r2SCAN gives an In atom (bonded to 5 O; 3.14 Å from the defect) at interstitial H (charge +1; as a hydroxyl; nearest metals In at 2.7 Å, In at 2.7 Å, In at 2.8 Å, In at 3.0 Å and In at 3.1 Å) in amorphous InGaZnO_x (In/Ga/Zn molar ratio 4/1/1) (remark: not checked against measurements; a learned potential made the glass; the structure isn't a minimum in HSE06; includes a lasting rearrangement of the glass; without the cell's charged background, about 0.2 eV higher per unit of positive charge; with the core hole its sign may differ) an initial-state In 1s binding energy relative to the average for indium in the defect-free film of 0.21 eV and an initial-state contribution to the In 1s binding energy shift, referenced to the same atom with no defect present of 0.04 eV.
DD-PBE0 on HSE06 geometries predicts that O on C's site next to O on C's site in 4H-SiC (P63mc) (4H polytype, charge -1, spin 1/2, on the hexagonal site of C and the hexagonal site of C, about C1 symmetry, nucleus: Si with 3 C at 1.94 to 1.98 Å and 1 Si at 2.35 Å, 2.9 Å from the atom with the most spin) has a local spin population from Voronoi analysis of 0.124 electrons.
r²SCAN+rVV10 gives GeH4 adsorbed on bare monoclinic HfO2(-111) (coverage 0.76 per nm², intact) a min. d(H–Hf), adsorbate H to surface Hf of 2.43 Å and a largest change in Ge-H bond length on adsorption of 0.016 Å.
r²SCAN on r²SCAN+rVV10 geometries gives a surface O atom (bonded to 2 Zr, and to Si of the adsorbate; 0.1 Å above the adsorbate-free surface's top heavy atom) beside reacted SiF4 (split into F3Si (on O and Zr) and F (on Zr)) on bare, unpassivated (-111) surface of the monoclinic polymorph of ZrO2 (surface coverage 0.75 nm⁻²) (remark: other products may be lower) a Bader effective charge of oxygen in the ground state of -1.52 e and a q_Bader(O) with the core hole (hole charge included) of -0.87 e.
r²SCAN+rVV10 predicts that a C atom (in CH3; bonded to 3 H, and to Ir of the surface) of reacted ZnMe2 (split into CH3Zn (on Ir) and CH3 (on Ir)) on bare Ir(111) (coverage 0.98 per nm²) (remark: other products may be lower) has a bond distance R(C–H) of 1.09 Å, a C–Ir(surf) bond length of 2.11 Å and a height h above the top non-H atom of the adsorbate-free slab of 2.2 Å.
transition-state theory on optB88-vdW//r²SCAN+rVV10 predicts that MoCl5 adsorbed on a full inhibitor layer of aniline (bound by aniline → aniline*; 1.8 per nm²) on Pt (111), bare (A = 1.67 nm², P = 10 Pa) (remark: not checked against measurements; with estimated vibrations) has a log10(θ) at adsorption-desorption equilibrium for the intact molecule, 400 °C, reactions ignored of 0.0.
ωB97M-V/SMD//B3LYP-D4 predicts that the first intermediate in the aqueous cleavage of the Ge-Sn bond of GeF3-SnH3 (a cluster model of GeSn) by water (3 further explicit waters, in pure water, associative path; at this point: adduct) has a Wiberg bond index of the Ge–Sn bond to the leaving group of 0.86, an IAO partial charge of the central Ge of 1.35 e and an IAO atomic charge on the departing Sn atom of 0.55 e.
ωB97M-V/SMD//B3LYP-D4 with no outer waters gives the formation of [Ge(C6H4O2)(OH)4]²⁻ and 2 H2O from [Ge(OH)6]²⁻ and C6H6O2 in aqueous solution (ligand, in any protonation state: catecholate) (remark: not checked against measurements, and ωB97M-V/SMD's mean absolute error on binding constants is 8.1 log units) a log10(Keq) at T = 25 °C of 13.1 and a standard reaction Gibbs energy at 25 °C of -74.7 kJ/mol.
transition-state theory on r²SCAN+rVV10 (no better than guessing on published processes) predicts that the initial uptake of tetrakis(tert-butoxo)hafnium with no inhibitor on native tungsten oxide, modeled as amorphous WO3 with 4.1 OH groups per nm², relative to amorphous HfO2 with 6.7 OH groups per nm² (precursor pressure of 10 Pa) (remark: this method missed its lab check on sticking probabilities; first steps on ideal surfaces, not a film's selectivity; one patch of a glass that a learned potential made; this approach missed its lab check on selectivity; uptake on oxidised W may be too high) has a lg of the uptake rate on surface-oxidised W relative to that on HfO2, at 150 °C of 0.0, a lg of the uptake rate on surface-oxidised W relative to that on HfO2, at 250 °C of 0.0 and a lg of the uptake rate on surface-oxidised W relative to that on HfO2, at 350 °C of 0.0.
ωB97M-V/SMD//B3LYP-D4 predicts that the aqueous cleavage of the Si-F bond of SiF3-F by HO2⁻ (keeping its O-O bond) (3 further explicit waters, etchant at 1 mol/L, associative path) (remark: this method missed its lab check) has an E_elec(RC) rel. to isolated reactants of -16.7 kJ/mol, an electronic energy of adduct IM1 with respect to the separated reactants of -145.7 kJ/mol, an E_elec of the Si–O bond-forming transition state TS2 relative to the sum of the isolated reactant energies of -134.0 kJ/mol, an electronic energy of the adduct intermediate IM2 with respect to the separated reactants of -156.0 kJ/mol, an electronic energy of the third transition state (3 hydrogen transfers) with respect to the isolated reactants of -121.3 kJ/mol and an electronic energy change from the isolated reactants to intermediate 3 (adduct) of -154.2 kJ/mol.
HSE06-D3(BJ)//r²SCAN+rVV10 with a ωB97M-V cluster correction predicts that the etch step (*Ge)(*GeH)(*Si)Si(OH) + HF(g) + H2O(g) → (*GeH)(*Si)SiF(OH) + *GeH + H2O(g) (HF breaking the Si-Ge back bond, with H2O as the proton's relay) on Si0.5Ge0.5(100), with OH on each dimer's Si and H on its Ge, on alternate sides of the row (at the Si that starts bonded to O at 1.66, Si at 2.36, Ge at 2.39 and Ge at 2.47 Å, whose 2.39 Å bond breaks, 1.22 nm² cell) (remark: r2SCAN+rVV10 missed its lab check on barriers; one random arrangement of the alloy) has an E(TS) − E(adsorbed reactants) of 2.24 eV, a TS energy relative to isolated reactants of 1.12 eV and a ΔE‡_rev (adsorbed products → TS) of 2.29 eV.
PBEsol predicts that Ni incorporated on an interfacial Al lattice site in a commensurate NiAl(110)/Ru(0001) heterostructure (1 antisite per 0.93 nm², 8:15 surface-cell coincidence, twist 30°, Ru strain -0.2% and -2.2%) (remark: the same calculation in r2SCAN missed its lab check; an idealized interface, with no sites tried inside the Ru; the conductor would break within itself first) has a Rice–Wang change in the work of separation per antisite atom on the NiAl fracture surface (negative if embrittling) of 0.23 eV.
ωB97X-D3(BJ) gives gaseous SrH2⁻ (doublet, anion of: strontium dihydride) a distance from central Sr to ligand H of 2.263 Å and a hydrogen–strontium–hydrogen angle of 116 deg.
r²SCAN-D4//ωB97X-D3(BJ) predicts that the gas-phase dissociative ionization e⁻ + OsOF4 → OsOF3 + F⁺ + 2 e⁻ (remark: not checked against measurements) has a thermodynamic energy threshold E_thr at 0 K of 21.35 eV.
r²SCAN+rVV10 predicts that a shorted capacitor of wurtzite AlN (0001) between W(110) electrodes (6 cation planes thick, bcc W strained to fit the film, abrupt single-domain model, planes counted from the interface that the polarization points away from) (remark: not checked against measurements) has an average cation Bader charge in cation layer 1 of 2.39 e, an average cation Bader charge in cation layer 2 of 2.39 e, an average cation Bader charge in cation layer 3 of 2.39 e, an average cation Bader charge in cation layer 4 of 2.39 e, an average cation Bader charge in cation layer 5 of 2.39 e and an average cation Bader charge in cation layer 6 of 2.20 e.
RPBE predicts that the Σ5 (430)/(100)[001] asymmetric tilt grain boundary in CsCl-type IrAl (remark: not checked against measurements) has an interfacial energy of the grain boundary of 1.296 J/m^2.